First-principles data

The V_O–Cl_O complex in corundum (aluminum oxide) (charge 0, spin 1/2, about C1 symmetry, nucleus: Al with 2 O at 1.85 to 1.93 Å and 1 Cl at 2.27 Å, with the most spin) was studied in DD-PBE0 on HSE06 geometries (remark: the isotropic part lacks core polarization), where its isotropic ²⁷Al hyperfine coupling a equals 20.6 MHz and its axial ²⁷Al hyperfine coupling b (A∥ = a + 2b) equals 43.3 MHz.
Within DD-PBE0 on HSE06 geometries, P on Al's site in wurtzite AlN in P63mc (charge -1, spin 1/2, about Cs symmetry, nucleus: Al with 4 N at 1.87 to 1.94 Å, 3.09 Å from the atom with the most spin, mean of 2 alike) (remark: this charge is never the stable one; the isotropic part lacks core polarization) is found to have an isotropic ²⁷Al hyperfine coupling a of 6.66 MHz and an axial ²⁷Al hyperfine coupling b (A∥ = a + 2b) of 0.69 MHz.